Simulation summary

crystal, system, theory, remark, result
InGaZnO4 in the amorphous state, "O atom (neighbours In at 2.08 Å (which has 5 O), In at 2.12 Å (4 O), In at 2.38 Å (4 O); H at 2.25 Å; 2.16 Å from the defect) at an O vacancy holding one H (charge -1; as H on metal; the missing O was bonded to 3 In and 1 Ga; nearest metals In at 1.6 Å, In at 1.8 Å, In at 2.2 Å, Zn at 3.5 Å and Ga at 3.6 Å)", LAK on r2SCAN geometries, "such values missed their lab check; a learned potential made the glass; metals trap two of the electrons, and in HSE06 such forms are almost never as stable as charge +1", quadrupole coupling C_Q of ¹⁷O 4.70 MHz; field-gradient asymmetry η 0.34
amorphous In-Ga-Zn oxide (In:Ga:Zn = 1:3:2), "O atom (of a hydroxyl; neighbours Ga at 1.95 Å (which has 3 O), In at 2.15 Å (6 O); H at 0.988 Å; 0.99 Å from the defect) at interstitial H (charge -1; as a hydroxyl; nearest metals Ga at 2.4 Å, In at 2.7 Å, In at 2.8 Å, Ga at 3.1 Å and Zn at 3.4 Å)", LAK on r2SCAN geometries, "such values missed their lab check; a learned potential made the glass; metals trap two of the electrons, and in HSE06 such forms are almost never as stable as charge +1", quadrupole coupling C_Q of ¹⁷O 5.67 MHz; field-gradient asymmetry η 0.88
amorphous indium-zinc oxide (1:1 In:Zn), "O atom (bonded to 1 In and 3 Zn; 2.58 Å from the defect) at an O vacancy holding two H (charge 0; as two H on metals; the missing O was bonded to 4 In; nearest metals In at 2.1 Å, In at 2.2 Å, In at 2.2 Å, In at 2.3 Å and Zn at 3.5 Å)", LAK on r2SCAN geometries, such values missed their lab check; a learned potential made the glass, quadrupole coupling C_Q of ¹⁷O 1.09 MHz
"amorphous mixed oxide of indium, gallium and zinc in the atomic proportions 4:2:3", "O atom (bonded to 2 In and 2 Zn at 2.03 to 2.20 Å), no defects, quench #5", r2SCAN with semicore states, such values missed their lab check; a learned potential made the glass, quadrupole coupling C_Q of ¹⁷O -1.81 MHz